r2SCAN+rVV10 run on adsorbate-free Mo(110), Cl atom (in Cl3Ti; bonded to Ti, and to Mo of the surface) of the adsorbed product of the step TiCl4 → TiCl3* + Cl*, coverage 0.89 per nm² (remark: the product may have lower forms) finished: r(Cl-Ti) = 2.32 Å, Cl–Mo bond length to the surface = 2.60 Å, height above the topmost non-hydrogen atom of the adsorbate-free surface = 2.7 Å